Simulation summary

I-42d CuAlSe2(103) on I-42d AgGaS2(103), fit 2 by r2SCAN+rVV10 => work of separation 1.63 J/m², shortest distance across 2.27 Å, interface dipole -0.45 eV
P21 Te2O5(001) on R-3m NaScO2(0001) by r2SCAN+rVV10 => work of separation 1.28 J/m², shortest distance across 2.03 Å, interface dipole 5.42 eV